LiWO3(OH) (P-1); HSE06; calculated band gap: 4.47 eV
Ca2LuAsO6 (R-3, #148); r2SCAN; calculated band gap: 4.48 eV
SnTaO3F (Cc, #9); HSE06; calculated band gap: 3.16 eV
Rh2AlGe2 (P-3m1, #164); r2SCAN; calculated band gap: 0.00 eV
GaBr3 (P21/c, #14); HSE06+D3; calculated band gap: 4.48 eV
IBr (Cmcm, #63); HSE06; calculated band gap: 2.28 eV
LuCd2InS4 (P-3m1, #164); DD-r2SCANH with spin-orbit coupling; calculated band gap: 2.22 eV
LiZrCu4 (F-43m, #216); r2SCAN; calculated band gap: 0.00 eV
CaAlGeH (P3m1, #156); HSE06; calculated band gap: 1.01 eV
LiAg2Ga (Fm-3m, #225); r2SCAN; calculated band gap: 0.00 eV
K2CrAs (Cmcm, #63); r2SCAN+rVV10; calculated band gap: 0.88 eV
LiPaN2 (R-3m, #166); HSE06; calculated band gap: 3.02 eV